Calculated properties

Q: What does r²SCAN give for B2P2O7F2 in P3?
A: The theoretical density is 2.78 g/cm^3, the energy relative to competing phases is 28 meV/atom and the energy of cohesion is 5.67 eV atom⁻¹.